First-principles data

- (02-21) Ir3Se8 surface (R-3), terminated by 3 Se, with Se beneath: r²SCAN surface formation energy 0.74 J/m²